DFT results

formula	symmetry	method	result
RbCuCl₃ (rubidium copper trichloride)	Pbcn, No. 60	r2SCAN+rVV10	nearest neighbours (Cu–Cl) 2.29 Å; nearest neighbours (Rb–Cl) 3.35 Å
KOsH2Cl8	P-1	r2SCAN+rVV10	nearest neighbours (H–Cl) 1.31 Å; nearest neighbours (Os–Cl) 2.29 Å; nearest neighbours (K–Cl) 3.32 Å
sodium thallium fluoride (NaTl₃F₆)	Fm3̄m, No. 225	r2SCAN	nearest neighbours (Tl–F) 2.16 Å; nearest neighbours (Na–F) 2.23 Å
LaCuP	P-6m2	r2SCAN	nearest neighbours (Cu–P) 2.33 Å; nearest neighbours (La–P) 3.16 Å